First-principles data

transition-state theory on HSE06-D3(BJ)//r2SCAN+rVV10 run on amorphous HfO2 with 6.7 OH per nm², reaction C6H11O* + H* → C6H12O at a full inhibitor layer of 3-hexyne (bound by hexyne + H* → C6H11*; 2.5 per nm²), 1.19 nm² cell (remark: r2SCAN+rVV10 missed its lab check on layers' densities and losses; one patch of a glass that a learned potential made) finished: Arrhenius activation energy of the forward reaction (250 °C) = 0.61 eV, log10 of the rate constant of the forward reaction in s⁻¹ (250 °C) = 7.7, log10 of the reverse rate constant in s⁻¹ (250 °C) = 11.9, Arrhenius activation energy of desorption of the gaseous product (250 °C) = 1.24 eV, log10 of the rate constant of desorption of the gaseous product in s⁻¹ (250 °C) = 6.1
HSE06 run on alpha-Al2O3, pair made of a N-on-O substitution and an Al-site vacancy (N_O–V_Al), charge -1, spin 1/2, about C1 symmetry, nucleus: Al with 6 O at 1.84 to 1.96 Å, 2.72 Å from the atom with the most spin (remark: the isotropic part lacks core polarization) finished: principal ²⁷Al hyperfine value (smallest in size) = 29.8 MHz, principal ²⁷Al hyperfine value (middle in size) = 30.4 MHz, principal ²⁷Al hyperfine value (largest in size) = 37.7 MHz
r2SCAN+rVV10//rev-vdW-DF2 run on bond-breaking step NH3* → NH2* + H* on oxygen-precovered molybdenum (110), 8.0 O nm⁻², cell cross-section 1.12 nm^2 (remark: not checked against measurements) finished: reaction energy (each species adsorbed separately) = -0.41 eV
optB88-vdW//r2SCAN+rVV10 run on bare C54-TiSi2(001), reaction Si(nPr)(OMe)3 → Si(nPr)(OMe)2* + OMe* (Si(nPr)(OMe)3 = trimethoxy(propyl)silane), 1.57 nm² cell (remark: r2SCAN+rVV10 missed its lab check on barriers; the slab has a lower form) finished: transition-state energy (relative to the separated reactants) = -2.09 eV
r2SCAN run on Hf0.5Zr0.5O2 with the monoclinic P21/c structure, Cd acceptors on 3.12% of the cation sublattice, O-site vacancies (1.56%) providing charge compensation, zero external stress, random alloy modelled by one Zr16Hf15CdO63 SQS finished: mean static permittivity (at fixed strain) = 18.7, lowest principal static permittivity (at fixed strain) = 15.6, middle principal static permittivity (at fixed strain) = 19.7, highest principal static permittivity (at fixed strain) = 20.9
scalar-relativistic r2SCAN run on pair of neutral Ne and Nb atoms in vacuum, lowest-energy spin-unrestricted solution found finished: net number of unpaired spins (0.2 Å apart) = 1, net number of unpaired spins (0.25 Å apart) = 1, net number of unpaired spins (0.3 Å apart) = 1, net number of unpaired spins (0.35 Å apart) = 1, net number of unpaired spins (0.4 Å apart) = 1, net number of unpaired spins (0.45 Å apart) = 1
harmonic transition-state theory on r2SCAN+rVV10//rev-vdW-DF2 run on *Mo(NH2)(CO)3 → *Mo(NH2)(CO)2 + *CO on β-Mo2N(001) (Mo/N-terminated) (remark: the same calculation in rev-vdW-DF2 missed its lab check on barriers) finished: log10 of the forward rate constant in s⁻¹ (200 °C) = 10.0, log10 of the forward rate constant in s⁻¹ (300 °C) = 10.4, log10 of the forward rate constant in s⁻¹ (400 °C) = 10.7
RPBE//rev-vdW-DF2 run on reaction Ru(cod)(CO)3(g) + 2 chd(g) → Ru(s) + 10/3 C6H6(g) + 3 CO(g) + 4 H2(g), chd: 1,3-cyclohexadiene, cod: 1,5-cyclooctadiene (remark: this method missed its lab check, putting depositions too far uphill) finished: electronic reaction energy = 1.52 eV, reaction free energy with each gas at 1 bar (200 °C) = -4.20 eV, reaction free energy with each gas at 1 bar (300 °C) = -5.17 eV, reaction free energy with each gas at 1 bar (400 °C) = -6.15 eV
r2SCAN run on amorphous In-Ga-Zn oxide (In:Ga:Zn = 4:2:3), O atom (bonded to 3 In and 1 Zn; 2.86 Å from the defect) at interstitial H (charge -1; as a hydroxyl; nearest metals Zn at 2.4 Å, Zn at 2.6 Å, Ga at 2.7 Å, In at 2.8 Å and In at 2.8 Å) (remark: such values missed their lab check; a learned potential made the glass; metals trap two of the electrons, and in HSE06 such forms are almost never as stable as charge +1) finished: quadrupole coupling C_Q of ¹⁷O = 2.43 MHz, field-gradient asymmetry η = 0.73
r2SCAN run on W on In's site with added H near the interface of amorphous Al2O3 on amorphous In3GaZn2O8, 6.5 Å into the amorphous In3GaZn2O8 from interface 1 (remark: one site in one model; not checked against measurements) finished: binding energy (positive if bound) relative to interstitial H 5.3 Å into the amorphous In3GaZn2O8 (Fermi level at the VBM of amorphous In3GaZn2O8) = -1.27 eV, binding energy (positive if bound) relative to interstitial H 5.3 Å into the amorphous In3GaZn2O8 (Fermi level at mid-gap of amorphous In3GaZn2O8) = -1.27 eV, binding energy (positive if bound) relative to interstitial H 5.3 Å into the amorphous In3GaZn2O8 (Fermi level at the CBM of amorphous In3GaZn2O8) = -1.27 eV
RPBE//rev-vdW-DF2 run on surface decomposition of MoI3* to MoI2* + I* on the Si termination of Mo3Si(110) (remark: this method puts whole depositions too far uphill) finished: reaction energy (each species adsorbed separately) = -0.01 eV
CCSD(T)//ωB97X-D3(BJ) run on gas-phase dissociative electron attachment e⁻ + InMeCl2 → InMeCl + Cl⁻ (remark: not checked against measurements) finished: thermochemical threshold energy at 0 K = 0.42 eV
harmonic transition-state theory on r2SCAN+rVV10//rev-vdW-DF2 run on cleavage of surface-bound SiF into adsorbed F and Si atoms on the Ni/Si-terminated (111) facet of NiSi (remark: the same calculation in rev-vdW-DF2 missed its lab check on barriers; the surface itself rearranges; only an estimate, as no saddle converged) finished: log10 of the forward rate constant in s⁻¹ (200 °C) = 4.0, log10 of the forward rate constant in s⁻¹ (300 °C) = 5.5, log10 of the forward rate constant in s⁻¹ (400 °C) = 6.5, log10 of the backward rate constant in s⁻¹ (300 °C, per site at unit coverages) = 1.4
HISS + one-dimensional multiphonon theory with HSE06 coupling run on ZnGaInO4 (space group P2/m, #10), oxygen divacancy (V_O–V_O), no cation disorder, O site with first shell of 1 Ga + 3 In at mean distance 2.15 Å and O site with first shell of 1 Ga + 3 In at mean distance 2.15 Å, net spin moment 1 μB in charge state +3 and 0 μB in charge state +2 (remark: one charge is never the lowest (negative U); an unsure charge correction; from an extrapolated curve; near or past the s-wave limit, so it only shows fast capture; such values missed their lab check badly, and real capture can be far faster) finished: direct multiphonon capture cross-section at 300 K (electron capture at charge +3) = 1e-14 cm²
harmonic transition-state theory on r2SCAN+rVV10//rev-vdW-DF2 run on scission of chemisorbed Rh(CO) into adsorbed Rh and adsorbed CO on Al/Rh-terminated RhAl(110) (remark: the same calculation in rev-vdW-DF2 missed its lab check on barriers) finished: log10 of the forward rate constant in s⁻¹ (200 °C) = 8.6, log10 of the forward rate constant in s⁻¹ (300 °C) = 9.2, log10 of the forward rate constant in s⁻¹ (400 °C) = 9.7, log10 of the backward rate constant in s⁻¹ (300 °C, per site at unit coverages) = 10.7
PBE0-D3(BJ)//ωB97X-D3(BJ) run on dissociative attachment process e + ZrOI → I⁻ + ZrO in the gas phase (remark: not checked against measurements; a ground state's spin is unsure) finished: thermochemical threshold energy at 0 K = 0.54 eV